Calculated properties

Task: estimate the DFT-HSE06 result for an As$_\text{Te}$ center (next to 1 Cd, 3 Pb and 2 Sn) in Cd1 Pb2 Sn1 Te4 [P2/m] (doped with 12.5% arsenic).
Answer: calculated electronic gap between occupied and empty levels 0.000 eV

Task: estimate the HSE12 result for a Nb$_\text{P}^{×}$ center (site 2 of 5) in As1 Nb3 P5 Ta3 [P1] (simulation box of 48 atoms).
Answer: calculated electronic gap between occupied and empty levels 0.000 eV

Q: What does DFT-HSE06 give for a Va$_\text{Sb}^{×}$ center (site 1 of 7) in Ga7 In1 P1 Sb7 [Cm] (simulation box of 32 atoms)?
A: The calculated electronic gap between occupied and empty levels is 0.000 eV.

Task: estimate the DFT-HSE06 result for a Va$_\text{Si}^{×}$ center (next to 1 Ge and 3 Si) in Ge1 Si3 [Pmm2] (simulation box of 32 atoms).
Answer: calculated electronic gap between occupied and empty levels 0.000 eV, total magnetic moment per cell 1.998 μB and maximum spin magnetic moment on a single atom 0.217 μB